Simulation summary

rev-vdW-DF2 predicts that the band of the rock of SiH2 bonded to Cl and Sn (one mode per cell) at the reacting site after the step SiH2Cl2(g) → SiH2Cl* + Cl* (at the two atoms of one dimer (bare Si and bare Sn)) on otherwise H-covered Si(001)-2×1 (2.4 nm² cell) (remark: the product may have lower forms) has a harmonic wavenumber of 422 cm-1.
r²SCAN predicts that Cd on In's site next to O on P's site in zinc-blende InP [F-43m] (charge 0, C3v symmetry, local vibrational mode: the 2nd highest of 2, in a phonon gap) (remark: its lab check passed, but had no case like this; the structure may be metastable in r2SCAN) has a harmonic wavenumber of 227 cm-1, a harmonic wavenumber (64-site cell, one k-point) of 237 cm-1 and a harmonic wavenumber (¹⁸O in place of ¹⁶O at the defect's O) of 217 cm-1.